First-principles data

AlAs (F-43m) with Cd on 6.25% of the Al sites (1.4×10²¹ cm⁻³), periodic array of neutral dopants, at the undoped r2SCAN lattice, no spin-orbit coupling; LAK on r²SCAN geometries (remark: not checked against measurements); M_rms·V_cell for dopant scattering of holes (q = 0.78 Å⁻¹, states 0.18 eV from E_v) 120 eV Å³
cubic BN (F-43m) with Mg on 6.25% of the B sites (5.3×10²¹ cm⁻³), periodic array of neutral dopants, at the undoped r2SCAN lattice, no spin-orbit coupling; HSE06 on r²SCAN geometries (remark: not checked against measurements); M_rms·V_cell for dopant scattering of holes (q = 1.23 Å⁻¹, states 0.47 eV from E_v) 71 eV Å³
Cd-substituted InSb (F-43m, 3.12% Cd occupancy on the In site, 4.5×10²⁰ cm⁻³), neutral dopants in a periodic supercell, lattice constants fixed at the undoped r2SCAN+rVV10 values, without SOC; LAK on r²SCAN geometries (remark: not checked against measurements); M_rms·V_cell for dopant scattering of holes (q = 0.48 Å⁻¹, states 0.25 eV from E_v) 54 eV Å³